First-principles data

Calculations on the reaction MoCl5 → MoCl4* + Cl* at a full inhibitor layer of butanethiol (bound by BuSH → C4H9S* + ½ H2; 5.9 per nm²) on bare Mo(110) (1.54 nm² cell) with rev-vdW-DF2//r²SCAN+rVV10 (remark: not checked against measurements; its electronic state is in doubt; the inhibitors move aside, over an unknown barrier) yield a final-state energy with products adsorbed, relative to reactants at infinite separation of -1.17 eV. With optB88-vdW//r²SCAN+rVV10, we obtain for the reaction Hf(OiPr)4 → Hf(OiPr)3* + OiPr* (Hf(OiPr)4 = tetraisopropoxohafnium) at a full inhibitor layer of (dimethylamino)trimethylsilane (bound by SiMe3(NMe2) → SiC5H14N* + ½ H2; 2.0 per nm²) on pristine W(110) (in-plane cell area 1.48 nm²) (remark: not checked against measurements; a product has no bond to the surface, and might desorb; the inhibitors move aside, over an unknown barrier) a final-state energy with products adsorbed, relative to reactants at infinite separation of 0.77 eV. With rev-vdW-DF2, we obtain for the reaction cyclo[CCHCHCHCH]* → cyclo[CCCHCHCH]* + H* on Al-terminated γ-TiAl(110) (remark: not checked against measurements) a ΔE of reaction with adsorbates at infinite separation of -1.07 eV. With RPBE//rev-vdW-DF2, we obtain for the reaction star-C4* → CCC* + C* on Ni/Si-terminated NiSi(111) (star-C4: three bare carbon atoms around a fourth) (remark: not checked against measurements; the surface itself rearranges) a ΔE of reaction with adsorbates at infinite separation of -0.68 eV. With RPBE//rev-vdW-DF2, we obtain for the reaction Ru(CH3NC(CH3)NCH2)(Me-amd)* → Ru(Me-amd)* + CH3NC(CH3)NCH2* on Ru(0001) (Me-amd: N,N'-dimethylacetamidinate) (remark: this method puts whole depositions too far uphill) a ΔE of reaction with adsorbates at infinite separation of -0.53 eV. With RPBE//rev-vdW-DF2, we obtain for CH<sub>2</sub>NH<sub>2</sub>(ads) → CH<sub>2</sub>NH(ads) + H(ads) on the Rh(111) surface (remark: not checked against measurements) a ΔE of reaction with adsorbates at infinite separation of 0.20 eV. Calculations on the reaction SiCl2CH3* → SiClCH3* + Cl* on Si-terminated NiSi2(111) with r²SCAN+rVV10//rev-vdW-DF2 (remark: not checked against measurements) yield a ΔE of reaction with adsorbates at infinite separation of 0.20 eV. With optB88-vdW//r²SCAN+rVV10, we obtain for the reaction O-H* + MoO2Cl2 → O-MoO2Cl* + HCl at a full inhibitor layer of butylamine (bound by BuNH2 + OH* → C4H10N* + H2O; 3.6 per nm²) on amorphous Al2O3 with 7.2 OH per nm² (1.11 nm² cell) (remark: not checked against measurements; one patch of a glass that a learned potential made; the slab has a lower form) a final-state energy with products adsorbed, relative to reactants at infinite separation of -0.45 eV. With RPBE//rev-vdW-DF2, we obtain for the elementary step CCCCC* → CCCC* + C* on the silicon-terminated (011) surface of PtSi (indexed with b < a < c) (remark: not checked against measurements) a ΔE of reaction with adsorbates at infinite separation of 1.03 eV. With HSE06-D3(BJ)//r²SCAN+rVV10, we obtain for the reaction Cl* + H* → HCl(g) (recombinative desorption; both atoms leave one Si atom) with both atoms from the first of two neighbouring top atoms that aren't dimerised (SiH-Cl and SiH-H) on otherwise H-saturated Si(001)(2×1) (in-plane supercell area 2.36 nm²) (remark: not checked against measurements) a net reaction energy to the desorbed, separated products of 2.45 eV, a ΔE(ads. products), pre-desorption reaction energy of 2.13 eV and an energy required to desorb the gaseous product of 0.32 eV. With r²SCAN+rVV10, we obtain for the reaction [C2H5O]* + HfI4 → I* + [C2H5O]HfI3 at a full inhibitor layer of ethanol (bound by EtOH + OH* → C2H5O* + H2O; 5.9 per nm²) on amorphous HfO<sub>2</sub> with 6.7 OH/nm² (in-plane cell area 1.19 nm²) (remark: not checked against measurements; one patch of a glass that a learned potential made; other bonds change too) an overall energy change of reaction from isolated reactants to isolated products of 0.11 eV. With r²SCAN+rVV10//rev-vdW-DF2, we obtain for the reaction Co(EtCp)* + O* → Co* + cyclo[C(CH2CH3)(O)CHCHCHCH]* on Co(0001) (remark: this method puts whole depositions too far uphill) a ΔE of reaction with adsorbates at infinite separation of 0.85 eV. With rev-vdW-DF2, we obtain for the elementary step NiCl<sub>2</sub>* → NiCl* + Cl* at the Al/Ni-terminated (110) surface of NiAl (remark: this method puts whole depositions too far uphill) a ΔE of reaction with adsorbates at infinite separation of 0.14 eV. With r²SCAN+rVV10, we obtain for the etch step (*O)HfF3 + HF(g) + H2O(g) → *OH + HfF4(g) + H2O(g) (HF breaking the last Hf-O back bond, with H2O as the proton's relay; once the site has reacted with 2 HF; Hf in place of the reacting Si atom; the site also has a dative bond to *OH) on low-cristobalite SiO<sub>2</sub>(101) carrying 4.9 single silanol (≡Si–OH) sites per nm² (A<sub>cell</sub> = 1.63 nm²) (remark: not checked against measurements; the reference surface relaxed to a lower form) a relative energy of the separated products (separated reactants = 0) of 0.94 eV, a reaction energy ΔE at the most favourable site found (isolated reactants to isolated products) of 0.84 eV, a relative energy of the adsorbed product state (separated reactants = 0) of -1.45 eV and an energy required to desorb both gaseous products of 2.39 eV. Calculations on the reaction H2* + F* → HF* + H* on Si-terminated hexagonal MoSi2(10-11) with r²SCAN+rVV10//rev-vdW-DF2 (remark: not checked against measurements) yield a ΔE of reaction with adsorbates at infinite separation of 0.58 eV. Calculations on the fragmentation of cyclo[C(CH<sub>2</sub>CH<sub>3</sub>)(SiCl)CHCHCHCH] into ethylcyclopentadienyl and SiCl (all species adsorbed) on the Ru/Si-terminated (110) plane of RuSi in its CsCl-type phase with optB88-vdW//rev-vdW-DF2 (remark: not checked against measurements) yield a ΔE of reaction with adsorbates at infinite separation of 0.13 eV. Calculations on CH<sub>3</sub>CH(CH<sub>3</sub>)NCHCNCH(CH<sub>3</sub>)CH<sub>3</sub>* dissociation to CH<sub>3</sub>CH(CH<sub>3</sub>)NCHC* + CH<sub>3</sub>CH(CH<sub>3</sub>)N* on CoSi<sub>2</sub>(111)-Si with optB88-vdW//rev-vdW-DF2 (remark: not checked against measurements) yield a ΔE of reaction with adsorbates at infinite separation of 0.47 eV. With r²SCAN+rVV10, we obtain for the reaction La-O + HF → La-F + H-O of one molecule with one La-O bond in La<sub>2</sub>Si<sub>2</sub>O<sub>7</sub> glass (one site selected for a low-lying transition state and product, d(La–O) = 2.36 Å, ∠La–O–La = 109° and 110° involving this bond, attacked La with 7 O neighbors, leaving O with 3 La) (remark: this method missed its lab check on reaction energies; a learned potential made the glass; other bonds change too; the search is unsure in glasses with a metal; the molecule falls apart with no barrier; the attacked bond doesn't fully break) a reaction energy relative to the gas-phase molecule and the pristine glass (negative = exothermic) of -2.69 eV. Calculations on the reaction Ge-H* + Ge2H6 → Ge-GeH2(GeH3)* + H2 on (2×1)-reconstructed Si<sub>0.5</sub>Ge<sub>0.5</sub>(100) with each dimer atom capped by one H (in-plane cell area 1.22 nm²) with optB88-vdW//r²SCAN+rVV10 (remark: not checked against measurements; one random arrangement of the alloy) yield a final-state energy with products adsorbed, relative to reactants at infinite separation of -0.77 eV, an overall energy change of reaction from isolated reactants to isolated products of -0.71 eV and an energy of desorption of the volatile product of 0.06 eV. With rev-vdW-DF2, we obtain for the splitting of surface-bound Mo(NH<sub>3</sub>)(OH) into surface-bound Mo(NH<sub>2</sub>)(OH) and one hydrogen adatom on the (001) face of beta-Mo<sub>2</sub>N terminated by molybdenum and nitrogen (remark: this method puts whole depositions too far uphill; the program warned about an electronic state) a ΔE of reaction with adsorbates at infinite separation of -1.17 eV. With optB88-vdW//rev-vdW-DF2, we obtain for *SiH<sub>2</sub>N(C(CH<sub>3</sub>)(NCH<sub>3</sub>))(CH<sub>3</sub>) dissociation to *SiHN(C(CH<sub>3</sub>)(NCH<sub>3</sub>))(CH<sub>3</sub>) + *H on the Si termination of RhSi(011) (MnP-type cell with b < a < c) (remark: not checked against measurements) a ΔE of reaction with adsorbates at infinite separation of -0.26 eV. Calculations on the reaction CH2OH* → CH2* + OH* on Al/Rh-terminated RhAl(110) with rev-vdW-DF2 (remark: not checked against measurements) yield a ΔE of reaction with adsorbates at infinite separation of -0.38 eV. Calculations on the reaction O-[C5H13O2Si]* + MoO2Cl2 → O-MoOCl2(O[C5H13O2Si])* at a full inhibitor layer of trimethoxy(propyl)silane (bound by Si(nPr)(OMe)3 + H* → SiC5H13O2* + CH4O; 2.3 per nm²) on hydroxylated m-ZrO<sub>2</sub>(-111) surface (4.5 bridging OH/nm²) (in-plane cell area 1.33 nm²) with ωB97M-V//r²SCAN+rVV10 (remark: not checked against measurements; other bonds change too) yield a final-state energy with products adsorbed, relative to reactants at infinite separation of -0.48 eV. With r²SCAN+rVV10//rev-vdW-DF2, we obtain for the surface reaction IrCl(CO)<sub>3</sub>(ads) + O(ads) → IrCl(CO)<sub>2</sub>(ads) + CO<sub>2</sub>(ads) on Ir(111) (remark: this method puts whole depositions too far uphill) a ΔE of reaction with adsorbates at infinite separation of 0.39 eV.